Simulation summary

rev-vdW-DF2 run on adatom of nitrogen on the (111)-oriented molybdenum surface, least strongly bound atom of the N adlayer (5.8 nm⁻², 3 per cell), lowest-energy site, other adatoms remaining on the surface finished: maximal host-lattice displacement u_max produced jointly by all N atoms in the cell = 0.21 Å, energy cost of the host-lattice distortion caused by all N atoms in the cell together = 0.62 eV